Computed values

At the r2SCAN+U level, MnHf4(PO4)6 in R-3 shows a bulk modulus B of 105 GPa. According to r2SCAN+rVV10 shifted to the HSE06 gap, CsSnIBr2 in P4/mmm has a calculated E_onset − Eg of 0.13 eV, a direct absorption edge (α = 10 μm⁻¹) of 1.70 eV, an optical absorption coefficient for vertical transitions at a wavelength of 589 nm of 20 per μm and an ideal solar cell efficiency for a 0.5 μm thick absorber with direct absorption only of 12.3 %.